DFT results

crystal  system  theory  remark  result
amorphous In-Ga oxide (In:Ga = 2:1)  In atom (bonded to 5 O and 1 H; to 6 O without the defect; 2.20 Å from the defect) at an O vacancy holding one H (charge -1; as H on metal; the missing O was bonded to 1 In and 2 Ga; nearest metals Ga at 1.8 Å, Ga at 2.0 Å, In at 2.4 Å, Ga at 2.8 Å and In at 3.1 Å)  LAK on r2SCAN geometries  such values missed their lab check, which had only other elements; a learned potential made the glass; it may ionize in a larger cell; metals trap two of the electrons, and in HSE06 such forms are almost never as stable as charge +1  QCC C_Q for In-115 139 MHz
Ga2O3 with an amorphous structure  O atom (bonded to 3 Ga at 1.86 to 1.91 Å), quenched, defect-free, sample ID 7  HSE06 on r2SCAN geometries  such values missed their lab check; a learned potential made the glass  ¹⁷O QCC (C_Q) 7.62 MHz